DFT results

formula & space group & system & method & remark & result & measured \\
\hline
HfNb2Si2C5 & R3m & - & optPBE-vdW & - & V/N 13.3 Å3/atom & - \\
Hf6NiBi2 & P-62m & - & r2SCAN+rVV10 & - & V/N 21.1 Å3/atom & - \\
Ba2LiAg3In4 & P-4m2 & - & PET-OMat-S (machine-learned potential) & without LO-TO splitting & maximum zone-center phonon frequency (no LO-TO splitting) 282 1/cm & - \\
HfZr$_{2}$S$_{5}$Te & No. 1 & P1 order with 44% unlike pairs & r2SCAN+D3(BJ) & - & V/N 24.5 Å3/atom & - \\
CsUZrTe5 & Pmma & +2.25% shear strain between [001] and [010] & SevenNet-l3i5 (machine-learned potential) & - & elastic strain energy 0.237 meV atom⁻¹; shear stress τ 0.093 GPa & - \\
CaMg$_{3}$Ge$_{8}$O$_{20}$ & No. 6 & - & mBJ & - & electron band mass 0.40 m_0 & - \\
intermetallic MnFe$_{7}$ & No. 139 & +1.8% shear strain between [100] and [001] & DFT (PBEsol) & - & DOS within ~0.2 eV of E$_{F}$ 0.987 states/eV per atom; spin polarization near the Fermi level 43.14 %; highest spin moment of any atom 2.253 Bohr magnetons; elastic strain energy 1.555 meV atom⁻¹; shear stress τ 2.631 GPa & - \\
cobalt gallium sulfide (Co$_{2}$Ga$_{2}$S$_{5}$) & No. 194 & - & PET-OMat-S (machine-learned potential) & doubtful: it includes the strain energy of another functional's geometry & formation energy from the elements -0.48 eV per atom & - \\
magnesium scandium bismuth oxide (Mg$_{2}$ScBiO$_{6}$) & No. 146 & - & r2SCAN meta-GGA & - & a-axis lattice constant 5.296 Å; c lattice constant 14.25 Å; density 5.737 g/cm³; ⟨d$_{NN}$⟩ 2.050 Å & - \\
intermetallic Hf$_{2}$Sn & No. 139 & +1.5% biaxial strain in the (001) plane & r2SCAN meta-GGA & doubtful: the average over energy may be far from the value at the Fermi level itself, and can even change the other way & DOS within ~0.2 eV of E$_{F}$ 0.458 states/eV per atom & - \\
intermetallic LiZrCoPb & No. 216 & - & r2SCAN meta-GGA & - & a-axis lattice constant 6.348 Å; density 9.460 g/cm³; ⟨d$_{NN}$⟩ 2.749 Å & - \\
Ga2B3N3P2 & I-4m2 & - & r2SCAN meta-GGA & - & reflectance (589 nm) 19.27 %; refractive index at 193 nm 2.804; extinction coefficient at 193 nm 1.841 & - \\
barium zinc fluoride (Ba$_{2}$ZnF$_{6}$) & No. 139 & -2% biaxial strain in the (110) plane & r2SCAN meta-GGA & - & elastic strain energy 4.134 meV atom⁻¹; average in-plane normal stress (+ tensile, − compressive) -1.913 GPa & - \\
intermetallic Ni$_{2}$AuIn$_{2}$ & No. 156 & at 8 GPa & HSE06 hybrid DFT & - & DOS within ~0.2 eV of E$_{F}$ 0.335 states/eV per atom & - \\
Pd2CuAl & Fm-3m & - & BEEF-vdW & - & V/N 14.3 Å3/atom & - \\
Ti$_{4}$Pd$_{2}$Si$_{3}$Ge & No. 38 & - & N12 & - & V/N 14.7 Å3/atom & - \\
C18H14O2Se2 & P-1 & at 4 GPa & rVV10 & - & V/N 9.0 Å3/atom & - \\
intermetallic TaRh & No. 51 & - & AM05 & - & calculated band gap 0.00 eV & TaRh (phase not stated): band gap = 0 eV (a metal, no gap) \\
lanthanum nickel oxide (La$_{2}$Ni$_{2}$O$_{5}$) & No. 15 & at 4 GPa & DFT (PBEsol) & doubtful & V/N 11.8 Å3/atom & - \\
Ta$_{2}$MnS$_{2}$Se$_{4}$ & No. 156 & spins alternating (0001) planes & rev-vdW-DF2 & - & magnetic moment per atom 0.00 Bohr magnetons per atom & - \\
Ba2MoWO8 & I-4 & - & r2SCAN meta-GGA & doubtful & electron band mass 2.28 m_0 & - \\
C$_{5}$H$_{7}$N$_{11}$O$_{6}$ & No. 2 & at 1 GPa & TM & doubtful & direction-averaged hole mass m$_{h}$ (harmonic mean) 8.578 m_0 & - \\
Ni5Ag3 & Fmmm & - & PBEsol+DMFT & - & maximum long-time d-shell magnetic moment in the paramagnetic phase 0.463 Bohr magnetons; max. instantaneous d moment 1.023 Bohr magnetons; m*/m$_{band}$ 3.083 & - \\
intermetallic Ni$_{3}$Bi & No. 139 & - & DFT-LDA & - & DOS within ~0.2 eV of E$_{F}$ 0.803 states/eV per atom; mean magnitude of the group velocity on the Fermi surface 3.696 10⁵ m/s & - \\
Zn$_{3}$SiO$_{2}$F$_{6}$ & No. 164 & - & rev-vdW-DF2 & - & formation energy from the elements -2.43 eV per atom & - \\
Cu3PO4 & P-3m1 & - & r2SCAN+D3(BJ) & - & a-axis lattice constant 6.304 Å; c lattice constant 5.117 Å; density 5.386 g/cm³; ⟨d$_{NN}$⟩ 1.704 Å & - \\
Cd$_{3}$Zn$_{5}$S$_{6}$Se$_{2}$ & No. 156 & - & Stillinger-Weber (force field) & - & Voigt–Reuss–Hill shear modulus 35.30 GPa; polycrystalline Young's modulus (Hill) 92.03 GPa; C11 128.7 GPa; C12 53.44 GPa; C13 51.02 GPa; C33 133.4 GPa & - \\
intermetallic W$_{2}$Ru$_{5}$ & No. 166 & -1.2% biaxial strain in the (0001) plane & PET-OMat-S (machine-learned potential) & - & elastic strain energy 7.512 meV atom⁻¹; average in-plane normal stress (+ tensile, − compressive) -7.141 GPa & - \\
aluminum orthovanadate (AlVO$_{4}$) & No. 63 & - & SevenNet-l3i5 (machine-learned potential) & - & Voigt–Reuss–Hill shear modulus 54.91 GPa; polycrystalline Young's modulus (Hill) 138.7 GPa; ν (Hill average) 0.263; polycrystalline longitudinal sound velocity 7.016 km s⁻¹; S-wave velocity of the polycrystalline material 3.976 km s⁻¹; Debye temperature from elastic wave velocities 586.4 K & - \\
intermetallic Fe$_{2}$Pd$_{6}$Au & No. 69 & spins ferromagnetic & r2SCAN meta-GGA & - & DOS within ~0.4 eV of E$_{F}$ 0.626 states/eV per atom; spin polarization near the Fermi level -49.05 %; highest spin moment of any atom 3.341 Bohr magnetons & - \\
Rb$_{4}$BeAsP & No. 8 & - & DFT (PBEsol) & - & bulk modulus K 16 GPa & - \\
Ag5Al2 & I4/mmm & at 2.5 GPa & HSE06 hybrid DFT & - & V/N 16.4 Å3/atom & - \\